Simulation summary

1. tetragonal Ga8 Ni1 Zr2 (space group No. 123): r²SCAN magnitude of the Ni quadrupole coupling constant 3.29 MHz, frequency of the uppermost Ni NQR line 1.65 MHz